Simulation summary

formula; space group; functional; maximum distance from Pt to its first-shell neighbors [angstrom]
Fe3Pt4Ni5; Pmmm; DFT-PBEsol; 2.687